Crystal, Symmetry, Case, Functional, Work function [eV]
CaNiGe, P4/nmm, "(001) surface, no spin", r²SCAN, 2.13